## PtY2Te (space group No. 160), (11-20)-oriented surface, film thickness 10.3 Å
r2SCAN meta-GGA results
E_surf: 1.06 J/m²

## CaRuO3 (space group R-3c), (11-20) surface, 8.2 Å film
r2SCAN meta-GGA results
remark: doubtful
E_surf: 1.32 J/m²

## Cu2HfSe2Te (space group C2/m), (110) surface, 3.8 Å film
r2SCAN+rVV10 results
remark: doubtful: it includes the strain energy of another functional's geometry
E_surf: 0.51 J/m²

## Zn4Ag (space group No. 12), (100)-oriented surface, film thickness 11.8 Å
DFT-LDA results
remark: doubtful: it includes the strain energy of another functional's geometry
E_surf: 1.35 J/m²

## IrNb8 (space group No. 69), (001)-oriented surface, film thickness 13.7 Å
r2SCAN+SOC results
remark: doubtful: it includes the strain energy of another functional's geometry
E_surf: 2.55 J/m²

## PdRb2F3Br (space group No. 38), (110)-oriented surface, film thickness 5.4 Å
r2SCAN meta-GGA results
remark: doubtful: the cells may differ in a second way, such as a distortion that only some of them made, so their differences needn't come from the stated change
E_surf: 0.28 J/m²

## ordered Zr0.5Ti0.5B2 (space group No. 191), (11-20)-oriented surface, film thickness 9.3 Å
r2SCAN meta-GGA results
E_surf: 3.81 J/m²

## AlAg3 (space group No. 187), (11-20)-oriented surface, film thickness 7.2 Å
AM05 results
remark: doubtful: it includes the strain energy of another functional's geometry
E_surf: 1.29 J/m²

## Fe2Al (space group I41/amd), (110) surface, 6.3 Å film
r2SCAN meta-GGA results
E_surf: 2.29 J/m²

## CaPtP (space group P-6m2), (11-20) surface, 4.0 Å film
HISS results
remark: doubtful: it includes the strain energy of another functional's geometry
E_surf: 1.16 J/m²

## SnO2 (space group No. 227), (001)-oriented surface, film thickness 4.5 Å
GGA-PBEsol results
E_surf: 0.92 J/m²

## stannite-type HgCu2SiTe4, (100)-oriented surface, film thickness 12.2 Å
GGA-PBEsol results
E_surf: 0.53 J/m²

## SrCF (space group C2/m), (010) surface, 10.2 Å film
HSEsol results
remark: doubtful: it includes the strain energy of another functional's geometry
E_surf: 0.68 J/m²

## Pd4Au2Cu5 (space group C2/m), (100) surface, 12.8 Å film
PET-OMat-S (machine-learned potential) results
E_surf: 1.50 J/m²

## Ga4NiTi5 (space group No. 123), (110)-oriented surface, film thickness 7.8 Å
HSE06 hybrid DFT results
remark: doubtful: it includes the strain energy of another functional's geometry
E_surf: 1.75 J/m²

## NiAu3 (space group P4/mmm), (110) surface, 8.2 Å film
HSE06 hybrid DFT results
remark: doubtful: it includes the strain energy of another functional's geometry
E_surf: 1.19 J/m²